crystal; symmetry; system; lab value; functional; remark; result
HfGe2N4; I-42d; -; -; PBEsol; doubtful: two programs disagree under PBEsol; birefringence (extraordinary less ordinary index) -0.069
Ba3MoO6; R-3; -; -; HSE06; -; formation energy -2.6 eV/atom
LaOs2Al2B; P4/mmm; -; -; TM; -; volume 17 Å³/atom
In3Al2GaN6; C2/m; -; -; PBEsol; without LO-TO splitting; highest zone-center phonon 593 cm-1
ordered Cs0.5K0.5Br; Fm-3m; same cell size and shape as RbKBr2; -; PBEsol; -; "lowest optical phonon at the zone centre (negative if imaginary) 85.26 cm⁻¹; mean electronic relative permittivity 3.232; long-wavelength refractive index (mean over directions) 1.798; birefringence (extraordinary less ordinary index) 0.000"
BeZnSeTe; R3m; -; -; r²SCAN; doubtful; lattice thermal conductivity along the c axis at 300 K 18.07 W/(m K)
CdZn3SeTe3; Amm2; -; -; M08-HX; -; theoretical smallest direct gap 4.248 eV
ordered Mg0.5Cd0.25Zn0.25Se0.5S0.5; Cm; -; -; SevenNet-0 (machine-learned potential); -; formation energy -1.0 eV/atom
Ge2STe; R3m; at 2 GPa; -; LDA; -; volume 21 Å³/atom
Gd3Sc3TeO12; R3; -; -; r²SCAN; -; magnetic moment 1.1 μB/atom
HfNbSe3Te; P3m1; -; -; HSE12; -; density of states within about 0.2 eV of the Fermi level 0.358 states/eV per atom
ordered Si0.5Ge0.5; Imm2; -; -; PBEsol; -; formation energy 0.0 eV/atom
chalcopyrite CuInSe2; I-42d; +0.8% biaxial strain in the (110) plane; -; r²SCAN; -; "energy relative to the unstrained cell 1.023 meV/atom; mean in-plane stress, positive in tension 0.826 GPa"
Gd2Ni2Sn; Immm; -; -; PBEsol; -; "density 9.361 g/cm³; mean distance to the nearest neighbour 2.655 Å; lattice constant a 4.243 Å; lattice constant b 5.574 Å; lattice constant c 8.258 Å; mean distance from the Gd site to its 15 nearest neighbours 3.224 Å"
Hf2NbAg; P4/mmm; -; -; r2SCAN+rVV10; -; "density of states within about 0.2 eV of the Fermi level 0.960 states/eV per atom; mean Fermi velocity 3.947 10⁵ m/s"
aluminum monoxycarbide; R-3m; -; Al2CO (wurtzite, P63mc): density = 3.09 g/cm³ (X-ray density); r²SCAN; -; "lattice constant a 3.060 Å; lattice constant c 29.22 Å; density 3.447 g/cm³; mean distance to the nearest neighbour 1.948 Å; shortest distance from Al to another atom 1.886 Å"